First-principles data

| Compound | Symmetry | Case | Theory | Remark | Result |
|---|---|---|---|---|---|
| m-ZrO₂ | - | W on the Zr site (W_Zr), charge +1, spin 1/2, about C1 symmetry, nucleus: O with 1 W at 2.09 Å and 3 Zr at 2.20 to 2.32 Å, 2.09 Å from the atom with the most spin | PBEsol on HSE06 geometries | - | isotropic ¹⁷O hyperfine coupling a 1.11 MHz; axial ¹⁷O hyperfine coupling b (A∥ = a + 2b) -5.49 MHz; quadrupole coupling eQVzz/h of ¹⁷O -2.43 MHz; net spin on the atom (in its Voronoi cell) 0.045 electrons |
| ZB GaAs | - | Ga-on-As antisite complexed with Si on the As site (Ga_As–Si_As), charge 0, spin 1/2, about C1 symmetry, nucleus: As with 4 Ga at 2.45 to 2.47 Å, 4.04 Å from the atom with the most spin | HSE06 hybrid DFT | sensitive to the k-mesh | quadrupole coupling eQVzz/h of ⁷⁵As 16.6 MHz; field-gradient asymmetry η 0.74; net spin on the atom (in its Voronoi cell) 0.059 electrons; net s spin on the atom (in its PAW sphere) 0.002 electrons; net p spin on the atom (in its PAW sphere) 0.033 electrons; net d spin on the atom (in its PAW sphere) 0.001 electrons |
| alpha-GaN | - | Al on the Ga site complexed with Ca on the Ga site (Al_Ga–Ca_Ga), charge 0, spin 1/2, about C1 symmetry, nucleus: Ga with 4 N at 1.93 to 1.95 Å, 3.38 Å from the atom with the most spin | PBEsol on HSE06 geometries | - | quadrupole coupling eQVzz/h of ⁶⁹Ga -2.41 MHz; net spin on the atom (in its Voronoi cell) -0.001 electrons |
| amorphous Ga-Zn oxide (Ga:Zn = 1:1) | - | O atom (bonded to 1 Ga and 2 Zn; 3.14 Å from the defect) at an O vacancy (charge 0; the missing O was bonded to 1 Ga and 3 Zn; nearest metals Zn at 1.6 Å, Zn at 1.6 Å, Zn at 1.9 Å, Ga at 2.2 Å and Ga at 3.2 Å) | r2SCAN meta-GGA | not checked against measurements; a learned potential made the glass; with the core hole its sign may differ | initial-state O 1s binding-energy shift (relative to its element's mean in the defect-free film) -0.43 eV; initial-state O 1s binding-energy shift (relative to the same atom without the defect) -0.04 eV |
| bond-breaking attack by aqueous F⁻, with NH₄⁺ present, on the Si–O bond of the low-k SiOCH model cluster Si(CH₃)(OH)₂–OSi(OH)₃ | - | extra explicit H2O: 3, etchant: 1 mol/L, preassociated, mechanism: associative | ωB97M-V/C-PCM//B3LYP-D4 | this method missed its lab check; the change with temperature is unreliable | log10 of the Eyring rate per bond in s⁻¹ (80 °C, 1 mol/L of preassociated etchant) 2.5 |
| monoclinic HfO₂ | P2₁/c, No. 14 | In on the Hf site complexed with N on the O site (In_Hf–N_O), q = +1, S = 1/2, 3-fold coordinated O site with a mean Hf–O distance of 2.08 Å, approximate C1 symmetry | PBEsol on HSE06 geometries | - | net spin on all the Hf atoms 0.02 electrons; net spin on all the In atoms 0.00 electrons; net spin on all the N atoms 0.70 electrons; net spin on all the O atoms 0.28 electrons |
| diamond cubic Si | Fd-3m | Al on Si's site next to Au on Si's site, in its lowest form at each charge | DD-r²SCAN | the spin is unsure | lowest principal value of the elastic dipole (positive if it expands the crystal) (charge 0) -2.1 eV; middle principal value of the elastic dipole (positive if it expands the crystal) (charge 0) 8.1 eV; highest principal value of the elastic dipole (positive if it expands the crystal) (charge 0) 8.1 eV |
| Fe_2 cluster on the clean AlN(101̄0) surface | - | lowest-energy geometry found, no chemical reaction with the support | r²SCAN+rVV10 | this method missed its lab check | binding energy per atom against isolated adatoms (positive if bound) 0.38 eV; energy to detach one atom as an isolated adatom 0.76 eV; energy per atom relative to the bulk metal 1.78 eV; binding energy per atom against free atoms (positive if bound) 3.10 eV |